DFT results

With TASK, we obtain for an O vacancy complexed with added hydrogen near the interface of a HfO2 film with its Ge(001) substrate (a-HfO2, 0.4 Å from interface 1 = upper Ge(001) surface in contact with HfO2) (remark: one site in one model; a metastable level in HSE06; the passivant doesn't stay bonded at the defect; includes a wider rearrangement of the stack; the same calculation in HSE06 missed its lab check) a transition level above valence band of Ge (+2/+1) of 0.11 eV and a transition level above valence band of Ge (0/-1) of 0.29 eV. With r2SCAN on HSE06 geometries, we obtain for a Cd-on-Si substitution in α-quartz silicon dioxide (charge +1, spin 3/2, about C1 symmetry, nucleus: Cd with 5 O at 2.02 to 2.49 Å, part of the defect, 3.08 Å from the atom with the most spin) (remark: a lower, rearranged state exists) a net spin on the atom (in its Voronoi cell) of 0.006 electrons. With DFT (r2SCAN), we obtain for In diffusing along the Σ11 (113)[1-10] STGB of fcc Ir (remark: this method missed its lab check) a segregation energy from its most stable site in bulk Ir (negative if bound) of -0.46 eV. With DFT (r2SCAN), we obtain for an O atom (bonded to 4 In; 3.41 Å from the defect) at an O vacancy (charge +2; the missing O was bonded to 3 In; nearest metals In at 2.2 Å, In at 2.4 Å, In at 2.6 Å, In at 3.0 Å and In at 3.4 Å) in In2O3 with an amorphous structure (remark: not checked against measurements; a learned potential made the glass; without the cell's charged background, about 0.2 eV higher per unit of positive charge; with the core hole its sign may differ) an initial-state O 1s binding-energy shift (relative to its element's mean in the defect-free film) of 0.16 eV and an initial-state O 1s binding-energy shift (relative to the same atom without the defect) of 0.11 eV. With LAK on r2SCAN geometries, we obtain for a Ga atom (bonded to 4 O; 3.61 Å from the defect) at an O vacancy holding two H (charge +2; as one H on metal and a hydroxyl; the missing O was bonded to 1 In, 1 Ga and 1 Zn; nearest metals Zn at 1.9 Å, Ga at 2.1 Å, In at 2.9 Å, Ga at 3.3 Å and Ga at 3.3 Å) in amorphous In-Ga-Zn-O (In:Ga:Zn = 1:2:1) (remark: such values missed their lab check; a learned potential made the glass; the sign means little, as η is near 1) a quadrupole coupling C_Q of ⁷¹Ga of 7.7 MHz. With RPBE-D3//r2SCAN+rVV10, we obtain for SiH3(NMe2) adsorbed on bare tetragonal SrTiO3(001), SrO-ended (adsorbed without dissociation, 0.83/nm²) (remark: not checked against measurements; the real surface's reconstruction is left out) an adsorption energy (negative if bound) of -1.95 eV. Calculations on gaseous CoCl2(NCMe) (name: (acetonitrile)dichlorocobalt) with ωB97M-V//ωB97X-D3(BJ) (remark: not checked against measurements; the ion may have a lower form) yield an adiabatic electron affinity (the anion is in loosely held pieces) of 2.12 eV. Calculations on a Rh-on-Cd substitution in wurtzite cadmium(II) sulfide (No. 186) with DD-RSH-CAM (remark: less sure for a partly filled d or f shell; a charge may not be stable) yield a transition level above valence band (+2/+1) of 0.12 eV, a transition level below conduction band (+2/+1) of 2.69 eV, a transition level above valence band (0/-1) of 2.80 eV and a transition level below conduction band (0/-1) of 0.01 eV.